First-principles data

Crystal; Space group; Method; Result
B1 Co6 Mo6; Fd-3m, #227; PBE; largest local magnetic moment (spin contribution) 0.220 μ_B
MgPbO2; P4mm; LDA; effective mass of electrons 0.58 m0